First-principles data

| Formula | Space group | System | Method | Remark | Result |
|---|---|---|---|---|---|
| Mg$_{5}$HfAu$_{6}$ | C2/m | (100) slab, d$_{slab}$ = 7.0 Å | MACE-MPA-0 (machine-learned potential) | - | surface energy 0.70 J/m^2 |
| Fe2Ir | C2/m | (100) surface, 16.7 Å film | HISS | - | net magnetization 2.46 μ_B/atom |
| Sc$_{3}$Au$_{3}$ZnSn$_{2}$ | Amm2 | - | AM05 | - | electronic density of states near the Fermi level (within about 0.4 eV) 0.457 states/eV per atom |
| Fr2ZnF4 | I4/mmm | Cl substituting for F (next to 1 Zn), 1 in 20 | r2SCAN | - | energy of substitution 2.13 eV |
| LiInI$_{4}$O$_{12}$ | P$\bar{1}$ | ultrathin sheet, 2-layer slab | r2SCAN+D3(BJ)-ATM | - | electron affinity 3.43 eV |
| MnCrAlO4 | Imma | neutral Cr-on-Al antisite, 28-atom cell, from the pure elements | r2SCAN | doubtful | formation energy 2.09 eV |
| Mg$_{2}$Au$_{4}$Sn | C2/m | Ag on the Au site (next to 8 Au and 6 Mg), 1/24 substitution | PET-OMAD-S (machine-learned potential) | - | energy of substitution 0.12 eV |
| MgTiIrAl | F-43m | (110) surface, 8.8 Å film | r2SCAN | - | mean NN distance 2.575 Å; slab thickness d between the centres of the outermost atoms 8.471 Å; minimum atomic pair distance r$_{min}$ 2.475 Å |
| GdAu$_{2}$In | Fm$\bar{3}$m | (110) slab, d$_{slab}$ = 9.8 Å | PBEsol | - | mean NN distance 2.961 Å; slab thickness d between the centres of the outermost atoms 7.464 Å; minimum atomic pair distance r$_{min}$ 2.952 Å |
| Hf$_{2}$TiS$_{4}$Se$_{2}$ | - | neutral Se antisite on the S site (next to 2 Hf and 1 Ti) in a sheet, 27-site supercell | PBEsol | - | IP 5.62 eV |
| TaSi$_{2}$ | P3$_{2}$12 | Ti on the Si site, 1/18 substitution | rev-vdW-DF2 | doubtful: it includes the strain energy of another functional's geometry | energy of substitution 0.74 eV |
| Sc$_{4}$Ru$_{2}$GaSn | R$\bar{3}$m | Pb on the Sn site, 1/4 substitution | HSE12s | - | electronic density of states near the Fermi level (within about 0.4 eV) 0.408 states/eV per atom |